Computed values

1. RaPdHg (P6₃/mmc): r2SCAN meta-GGA net magnetic moment 0.00 μB per atom